DFT results

## second transition state in the aqueous cleavage of the Ge-N bond of GeF3-NH2 (a cluster model of the oxidised surface of a nitride of Ge) by F⁻, 3 further explicit waters, etchant at 1 mol/L, associative path; at this point: 2 H transfers
ωB97M-V/SMD//B3LYP-D4 results
Ge-N Wiberg bond order (bond to the leaving group): 0.88
intrinsic atomic orbital partial charge on the central germanium atom: 1.81 e
IAO atomic charge on the departing N atom: -0.99 e

## O3 on α-cristobalite SiO2 (101) with 4.9 Cl per square nanometre, molecular adsorption, coverage 0.61 nm⁻²
r²SCAN+rVV10 results
remark: at best metastable, as a reacted form is lower in r2SCAN+rVV10
Bader charge on the adsorbate (net, positive for electron loss): -0.03 e
VL shift upon adsorption: -0.09 eV

## m-zirconia, F incorporated on the O sublattice next to Ga incorporated on the Zr sublattice, charge +1, spin 1/2, on the O site with 3 Zr at a mean 2.09 Å, about C1 symmetry, nucleus: Ga with 5 O at 1.90 to 2.12 Å, part of the defect, 2.12 Å from the atom with the most spin
DFT-HSE06 results
remark: a lower, rearranged state exists
spin density integrated over the atom's Voronoi cell: -0.008 electrons
atomic s spin population ρs (PAW sphere): -0.003 electrons
p-orbital spin population in the atom's PAW sphere: -0.006 electrons
integrated d spin density inside the atomic PAW sphere: -0.001 electrons

## HfO2/SiO2/Si(110), O atom (bonded to 2 Si at 1.62 Å with an angle of 138°; 3.3 Å from the defect's centre; 0.3 Å into the amorphous HfO2 from the SiO2/HfO2 interface nearest the channel's lower face) at interstitial H (charge +1; 1.2 Å into the amorphous HfO2 from the SiO2/HfO2 interface nearest the channel's lower face) in a stack
HSE06 ΔSCF results
remark: atoms' shifts narrowly missed their lab check; one small model of the interface
EB(O 1s, with defect) − EB(O 1s, same atom without defect): 0.35 eV

## amorphous InGaZnO4 with 6.9 OH/nm², band of the bend of OH bonded to Ga and W (the 3rd highest in wavenumber of 3 such; one mode per cell) at the reacting site after the step O-WF5* + H2O → O-WF4(OH)* + HF (earlier: WF6 binds at O-H and loses F as HF), in-plane cell area of 1.2 nm²
rev-vdW-DF2 results
remark: such values missed their lab check in r2SCAN+rVV10; one small patch, and a learned potential made the glass; the product may have lower forms
vibrational frequency in the harmonic approximation: 488 cm-1

## single adatom of Y on a one-layer-thick WS2 sheet
transition-state theory on rev-vdW-DF2 results
remark: the same calculation in r2SCAN+rVV10 missed its lab check on barriers; assumes that the spin changes freely along the path; the prefactor is assumed, and may be tenfold off
k_hop per path along the easiest direction (T = 25 °C): 25000 s⁻¹
k_hop per path along the easiest direction (T = 100 °C): 1.5e+06 s⁻¹
k_hop per path along the easiest direction (T = 250 °C): 1.8e+08 s⁻¹
k_hop per path along the easiest direction (T = 400 °C): 2.7e+09 s⁻¹

## MgZnSe2 (space group P-4m2), Au on Mg's site, an ordered alloy, with the pure elements as reservoirs
r²SCAN+rVV10 with HSE06 band edges results
remark: not checked against measurements
formation energy ΔEf with the Fermi level at the center of the bandgap: 3.78 eV
preferred defect charge q with the electron chemical potential at mid-gap: -1 e

## amorphous In-Ga oxide (In:Ga = 1:5), O atom (bonded to 2 Ga; 3.16 Å from the defect) at interstitial H (charge +1; as a hydroxyl; nearest metals Ga at 2.4 Å, Ga at 2.5 Å, Ga at 2.6 Å, Ga at 2.8 Å and Ga at 3.1 Å)
DFT-r2SCAN results
remark: not checked against measurements; a learned potential made the glass; includes a lasting rearrangement of the glass; without the cell's charged background, about 0.2 eV higher per unit of positive charge; with the core hole its sign may differ
initial-state O 1s binding energy relative to the average for oxygen in the defect-free film: -0.99 eV
initial-state ΔBE(O 1s) vs. the same atom without the defect: 0.06 eV

## LaCl3(10-10), reaction La(tfac)3* → La vacancy + La(tfac)3(g) (tfac = trifluoroacetylacetonate) at a top La atom (originally bonded to 8 Cl), surface area of 1.96 nm² per cell
rev-vdW-DF2//r²SCAN+rVV10 results
remark: not checked against measurements
etch product desorption energy: 3.60 eV

## amorphous In-Ga-Zn-O (In:Ga:Zn = 10:1:1), In atom (with a share of the trapped electrons; neighbours O at 2.08, 2.17 and 2.19 Å; nearest metal In at 2.93 Å; 2.66 Å from the defect) at interstitial H (charge -1; as a hydroxyl; nearest metals In at 2.6 Å, In at 2.6 Å, In at 2.7 Å, In at 2.8 Å and In at 3.1 Å)
r²SCAN ΔSCF results
remark: not checked against measurements; a learned potential made the glass; it may ionize in a larger cell; metals trap two of the electrons, and in HSE06 such forms are almost never as stable as charge +1; without the cell's charged background, about 0.2 eV higher per unit of positive charge
In 3d BE shift vs. mean In BE of the defect-free film: -0.13 eV

## non-crystalline Ga-Zn oxide of metal composition Ga:Zn = 1:1, Zn atom (bonded to 5 O; 3.00 Å from the defect) at interstitial H (charge -1; as H on metal; nearest metals Ga at 1.6 Å, Zn at 2.2 Å, Ga at 2.5 Å, Zn at 2.9 Å and Zn at 3.0 Å)
DFT-r2SCAN results
remark: such values missed their lab check; a learned potential made the glass; usually not the lowest form at this charge
QCC C_Q for Zn-67: -16.5 MHz
asymmetry ηQ of the quadrupole coupling tensor: 0.71

## ordered Ga0.5Al0.5Sb (space group P-4m2), Te incorporated on the Sb sublattice, atomically ordered alloy
DD-RSH-CAM results
remark: this method missed its lab check
highest stable charge state: 1 e
lowest stable charge state q: 0.00 e

## the gas-phase oxidative addition CoCp(CO) + GeH4 → CoH(GeH3)Cp(CO)
ωB97X-D3(BJ) results
net charge on the Co atom in reactant 1 by Hirshfeld partitioning: 0.15 e
R_Ge–H (reacting bond in reactant 2): 1.53 Å
Mayer bond order of the reacting Ge-H bond in the second reactant: 0.96
germanium partial charge in reactant 2 (Hirshfeld scheme): 0.24 e

## non-crystalline In-Ga oxide of metal composition In:Ga = 1:2, O atom (bonded to 2 In and 2 Ga; 2.72 Å from the defect) at an O vacancy holding two H (charge 0; as two H on metals; the missing O was bonded to 3 Ga; nearest metals Ga at 1.9 Å, Ga at 2.3 Å, Ga at 2.4 Å, Ga at 2.9 Å and Ga at 3.0 Å)
DFT-r2SCAN results
remark: not checked against measurements; a learned potential made the glass; with the core hole its sign may differ
initial-state O 1s binding energy relative to the average for oxygen in the defect-free film: -0.18 eV
initial-state ΔBE(O 1s) vs. the same atom without the defect: -0.22 eV

## Os (space group P63/mmc), in shear on (0001) along [1-100], other stresses relaxed
RPBE results
remark: not checked against measurements
critical engineering shear strain at the stress peak: 12.6 %

## inward diffusion of H at the Si-terminated hexagonal MoSi2(10-11) surface, the most weakly bound atom of an adsorbed layer of 9.8 H atoms/nm² (7 per cell), with the others left on the surface, from its most stable site on the surface to that up to 2.15 Å deep, no tunneling
BEEF-vdW + harmonic transition-state theory on rescaled rev-vdW-DF2 geometries and vibrations results
remark: not checked against measurements
log₁₀ k (T = 200 °C, k in s⁻¹): -0.9
log₁₀ k (T = 300 °C, k in s⁻¹): 1.5
log₁₀ k (T = 400 °C, k in s⁻¹): 3.2

## Sc-site Ti at the commensurate Al3Sc(111)/TiN(111) heterointerface, N-terminated on the TiN side, A = 0.87 nm² per solute, coincidence lattice of 1:4 surface meshes, azimuthal rotation 0°, TiN strained by -3.4% and -3.4%
DFT-PBEsol results
remark: the same calculation in r2SCAN missed its lab check; an idealized interface, with no sites tried inside the TiN; the conductor would break within itself first
solute-induced change in the work of separation per solute atom in the Rice-Wang model, solute on the TiN side after fracture (negative = embrittling): -2.62 eV

## m-hafnium oxide, Si incorporated on the Hf sublattice next to Sn incorporated on the Hf sublattice, charge -1, spin 1/2, about C1 symmetry, nucleus: Hf with 7 O at 2.05 to 2.26 Å, 4.02 Å from the atom with the most spin
DFT-HSE06 results
remark: this charge is never the stable one; the isotropic part lacks core polarization
¹⁷⁷Hf Fermi contact hyperfine interaction: 10.2 MHz
axial part (A∥ − A_iso)/2 of the ¹⁷⁷Hf hyperfine tensor: 1.19 MHz

## clean Cu(100) single-crystal surface, ordered monolayer of the carboxylic acid C7HF5O2 (R-COOH → RCOO* + ½ H2, R = pentafluorophenyl), molecular coverage 3.16 nm⁻², 2 per periodic cell
optB88-vdW on rev-vdW-DF2 geometries results
remark: not checked against measurements
reaction energy per molecule relative to the uncoated surface and gas-phase molecules (negative = favorable): -1.68 eV

## the gas-phase protolysis Ti(CH3)Cl3 + H2O2 → Ti(CH3)(OOH)Cl2 + HCl
transition-state theory with Eckart tunneling on r²SCAN-D4//ωB97X-D3(BJ) results
remark: the same calculation in ωB97M-V missed its lab check on rates
log10 of the high-pressure-limit rate constant (cm³ molecule⁻¹ s⁻¹) at 100 °C: -15.7
log10 of the high-pressure-limit rate constant (cm³ molecule⁻¹ s⁻¹) at 200 °C: -15.5
log10 of the high-pressure-limit rate constant (cm³ molecule⁻¹ s⁻¹) at 300 °C: -15.3
log10 of the high-pressure-limit rate constant (cm³ molecule⁻¹ s⁻¹) at 400 °C: -15.1

## Sn–O bond cleavage in Sn(OH)3-OSn(OH)3 (a cluster model of SnO2) by HF2⁻ in aqueous solution, explicit solvation by 2 further H2O, 1 mol dm⁻³ etchant, mechanism in which the metal first coordinates the new ligand
ωB97M-V/C-PCM//B3LYP-D4 results
remark: this method missed its lab check; the change with temperature is unreliable; the metal has fewer neighbors than in many solids, so may react far more easily than its film; the metal may hold too few waters; ωB97M-V's barriers on metals are below measured ones; forms with a further bridge, which can be much lower, were left out
log10(k_Eyring/s⁻¹) per bond at 80 °C with 1 mol/L etchant: 5.0

## Mo diffusion along the Rh(111)/N-terminated TiN(111) coincidence interface, periodic interface cell with 16:13 surface cells, 13.9° between the lattices, TiN strain -0.4% × -0.4%
DFT-r2SCAN results
remark: this method missed its lab check; an idealized interface
energy change on segregation from the lowest-energy site in bulk Rh (negative if energetically favourable): -0.47 eV

## monoclinic gallium oxide, Se incorporated on the O sublattice, 4-fold Ga-coordinated O site, mean distance 2.01 Å, total magnetic moment 0 μB for q = +6 and 1 μB for q = +5
DD-r²SCAN results
remark: it has rearranged away from the named sites; one charge is never the lowest (negative U); an unsure charge correction; such values missed their lab check
reorganization energy in charge state +6, from the optimized geometry of charge state +5: 2.37 eV
Huang–Rhys factor for lattice relaxation after the charge-state change +5 → +6, evaluated in charge state +6: 43
effective mode energy in charge state +6, one-dimensional +6/+5 configuration coordinate: 53 meV
effective mode energy in charge state +5, one-dimensional +6/+5 configuration coordinate: 32 meV

## hydrolytic cleavage of the silicon–oxygen bond of the SiO2 model compound Si(OSiH3)F2-OSiH3 facilitated by aqueous H3PO4, associative attack at 1 molar etchant, with 3 more water molecules included explicitly
PBE0-D3(BJ)/SMD//B3LYP-D4 results
remark: this method missed its lab check
relative Gibbs energy of TS4 (Si-O bond breaking, 25 °C, separated reactants set to zero): 55.8 kJ mol⁻¹

## a-SrTiO3, reaction Sr-O + H2 → Sr-H + H-O of one molecule with one Sr-O bond, for one 2.54 Å bond chosen for a low-energy transition state, attacked Sr bonded to 7 O, leaving O bonded to 1 Ti and 3 Sr at 100°, 104° and 146° to that bond
PBE0-D3(BJ) on r²SCAN+rVV10 geometries results
remark: a learned potential made the glass; reducing the cations instead may be far more favourable; the attacked bond doesn't fully break
calculated Γ-point band gap of the cell at the transition state: 5.63 eV
calculated Eg (supercell, Γ, product state): 5.32 eV

## non-crystalline In-Zn oxide of metal composition In:Zn = 2:1, O atom (bonded to 2 In and 2 Zn; 3.91 Å from the defect) at an O vacancy (charge 0; the missing O was bonded to 3 In; nearest metals In at 1.9 Å, In at 2.0 Å, In at 2.5 Å, Zn at 3.0 Å and Zn at 3.1 Å)
LAK on r²SCAN geometries results
remark: such values missed their lab check; a learned potential made the glass; the sign means little, as η is near 1
C_Q(¹⁷O): 1.75 MHz

## wurtzite gallium nitride (space group P63mc), Sn incorporated on the Ga sublattice next to a Ga vacancy, charge 0, spin 1, about Cs symmetry, nucleus: Ga with 4 N at 1.93 to 1.95 Å, 1.93 Å from the atom with the most spin, mean of 2 alike
r²SCAN on HSE06 geometries results
remark: the isotropic part lacks core polarization; in a test radical the isotropic part was over 25% off the all-electron value
isotropic hf interaction constant a of ⁶⁹Ga: -53.9 MHz
dipolar hyperfine coupling T(⁶⁹Ga) (A∥ = A_iso + 2T): 0.55 MHz

## reaction TiI4* + SiCl3* → TiI3* + SiCl3I* on TiSi2(131) (C54) with a mixed Si/Ti termination (axis convention a < b < c)
rev-vdW-DF2 results
remark: this method puts whole depositions too far uphill; an adsorbate has partly split
ΔrE for separately adsorbed species: 0.68 eV

## interstitial hydrogen close to the interface of o-Hf0.5Zr0.5O2(100) with amorphous Al2O3, amorphous Al2O3 layer, 2.1 Å away from interface 2, bonded to 1 oxygen when the charge is +1 and to 1 aluminum when it is -1
TASK results
remark: one site in one model; a metastable level in HSE06; the same calculation in HSE06 missed its lab check
position of the 0/-1 level above the valence-band top of orthorhombic Hf0.5Zr0.5O2: 1.36 eV

## β-Si3N4 (space group P63/m), Mg on Si's site next to Si on N's site, on the N site with 3 Si neighbours at a mean 1.74 Å, net spin 1 μB at charge -2 and 0 μB at charge -3
DD-r²SCAN results
remark: the pair isn't bound at some charges; such values missed their lab check
classical (Franck-Condon) emission energy for radiative electron capture at charge -2: 0.87 eV
vertical photoionization energy for electron emission from charge state -3: 3.23 eV
vertical optical emission energy, defect to valence band, charge -3 before capture: 3.72 eV
vertical photoionization energy for hole emission from charge state -2: 6.09 eV

## fluorinated monoclinic ZrO2(-111), with 18.0 F per nm², reaction Zr(C2H5)2* + F* + C2H6(g) → Zr(C2H5)3* + HF(g) at a top Zr atom (originally bonded to 6 F; already out on the surface, 6.4 Å from its lattice site), in a rebuilt form of the surface, 1.33 nm² cell
ωB97M-V//r²SCAN+rVV10 results
remark: not checked against measurements; the last uptake includes an O atom's return to its site; the surface has many rebuilt forms, and lower ones may exist; the surface is metastable, as it has a lower form
reaction energy of the ligand's uptake: 2.58 eV

## SiHI2 adsorbed on Si-terminated TaSi2(10-12) precovered with 7.9 CH3O per nm², 1.53 nm² cell
rev-vdW-DF2 results
remark: this method missed its lab check on clean surfaces; the surface itself rearranges; the layer rearranges into a lower form than its reference; the search may have missed a lower arrangement of the layer; may include a further rebuilding of the surface
reaction energy to form it from the gases HI, SiH4 and H2: -1.45 eV